{"formula": "rhombohedral ordered In0.5Ga0.5P0.75Sb0.25", "sg": "R3m, #160", "xc": "r2SCAN meta-GGA", "lattice constant a [Å]": 4.139, "lattice constant c [Å]": 40.64, "density [g/cm³]": 4.823, "mean distance to the nearest neighbour [Å]": 2.487}